Simulation summary

Formula & Case & Method & Remark & Result \\
\hline
Si(100)-(2×1), with one H on each dimer atom, carrying the product of Si-H* + MoCp2H2 → Si-MoH2(C5H5)* + CpH & H2 adsorbed, 1.18 nm² cell & transition-state theory on r²SCAN+rVV10 & not checked against measurements; the precursor's own reaction is doubtful & log10(ν_des / s⁻¹) for desorption of the intact molecule at 250 °C 11.2; base-10 logarithm of the rate constant for desorption of the intact molecule in s⁻¹ at 150 °C 11.9; base-10 logarithm of the rate constant for desorption of the intact molecule in s⁻¹ at 250 °C 11.8; base-10 logarithm of the rate constant for desorption of the intact molecule in s⁻¹ at 350 °C 11.7; base-10 logarithm of the rate constant for desorption of the intact molecule in s⁻¹ at 450 °C 11.6 \\
clean W(110) & MoOF4 adsorbed on a full inhibitor layer of aniline (bound by aniline → C6H6N* + ½ H2; 2.7 per nm²), 1.48 nm² supercell & transition-state theory on r²SCAN+rVV10 & not checked against measurements; the inhibitors move aside, over an unknown barrier; with estimated vibrations & log10(ν_des / s⁻¹) for desorption of the intact molecule at 400 °C 18.5 \\
amorphous Ta₂O₅ with 4.7 OH per nm², carrying the product of O-H* + MoOF₄ → O-MoOF₃* + HF & H2 adsorbed, 1.27 nm² supercell & transition-state theory on r²SCAN+rVV10 & not checked against measurements; one patch of a glass that a learned potential made; the precursor's own reaction is doubtful; the slab has a lower form & log10(ν_des / s⁻¹) for desorption of the intact molecule at 250 °C 12.1; base-10 logarithm of the rate constant for desorption of the intact molecule in s⁻¹ at 150 °C 12.4; base-10 logarithm of the rate constant for desorption of the intact molecule in s⁻¹ at 250 °C 12.4; base-10 logarithm of the rate constant for desorption of the intact molecule in s⁻¹ at 350 °C 12.3; base-10 logarithm of the rate constant for desorption of the intact molecule in s⁻¹ at 450 °C 12.3 \\
β-Si3N4(0001) with 6.0 OH and 6.0 NH per nm², carrying the product of O-H* + Mo(PhEt)2 → O-Mo(PhEt)(PhEt·H)* & H2 adsorbed, 1.50 nm² supercell & transition-state theory on r²SCAN+rVV10 & not checked against measurements; the reference surface relaxed to a lower form; the slab has a lower form & log10(ν_des / s⁻¹) for desorption of the intact molecule at 250 °C 12.8; base-10 logarithm of the rate constant for desorption of the intact molecule in s⁻¹ at 250 °C 13.0; base-10 logarithm of the rate constant for desorption of the intact molecule in s⁻¹ at 350 °C 13.0; base-10 logarithm of the rate constant for desorption of the intact molecule in s⁻¹ at 450 °C 12.9 \\
bare C54-TiSi2(001) & H2 adsorbed on a full inhibitor layer of butanethiol (bound by BuSH → C4H9S* + H*; 5.1 per nm²), 1.57 nm² cell & transition-state theory on r²SCAN+rVV10 & this method missed its lab check on layers' densities and losses; the slab has a lower form & log10(ν_des / s⁻¹) for desorption of the intact molecule at 250 °C 11.7; base-10 logarithm of the rate constant for desorption of the intact molecule in s⁻¹ at 150 °C 12.4; base-10 logarithm of the rate constant for desorption of the intact molecule in s⁻¹ at 250 °C 12.3; base-10 logarithm of the rate constant for desorption of the intact molecule in s⁻¹ at 350 °C 12.2; base-10 logarithm of the rate constant for desorption of the intact molecule in s⁻¹ at 450 °C 12.1 \\